formula; symmetry; case; theory; remark; result
Na₂NbIO₇; #74; -; r²SCAN; -; E_form -1.7 eV atom⁻¹
Th₂CoSi₃; #191; -; r²SCAN; the magnetic order is undecided; net magnetization 0.0 μ_B/atom
KSc₃O₅; #12; (100) surface; r²SCAN+rVV10; -; surface energy 0.8 J/m^2
Nb₇MoN₁₂; #6; -; r²SCAN; -; net magnetization 0.0 μ_B/atom
Na₂La₂Cu(BO₃)₃; #46; -; r²SCAN; -; atomic volume 13 Å3/atom
Nb₃InC₂; #194; -; r²SCAN; -; "average surface energy of the equilibrium crystal shape 2.05 J/m^2; surface area fraction of the dominant form on the equilibrium crystal shape 33 %; flatness of the equilibrium crystal shape 1; equilibrium crystal shape (ECS) elongation 1.05; sphericity of the Wulff shape 0.94; ΔE_f (5 nm particle) -0.357 eV atom⁻¹"
AlSiSe; #166; -; HSE; -; "calculated E_g^dir 2.35 eV; calculated band gap including spin-orbit coupling 1.75 eV"
HfCoGe; Pnma; -; r²SCAN; -; average vacancy-set energy 2.18 eV
NaLa₂Th₃; #164; -; r²SCAN; -; K_0 30 GPa
NiBe3; Immm; -; r²SCAN; -; atomic volume 8 Å3/atom
MgCdO2; R-3m; -; r²SCAN; -; atomic volume 11 Å3/atom
SrMgSiO₄; #62; -; HSE; -; calculated energy band gap 6.0 eV